First-principles data

With SCAN+rVV10, we obtain for trigonal F₆NiScTl in P312, trigonal a net magnetic moment of 0.22 μB/atom.

Calculations on SrBrCl in Cmmm with rev-vdW-DF2 (remark: doubtful) yield a hole mass (harmonic mean over directions) of 2.682 m_e.